Computed values

We ran r2SCAN+rVV10 on MgZnTe2 (P-4m2) (face: (1 1 0)) and found that its {110} Wulff area fraction is 0.0 %.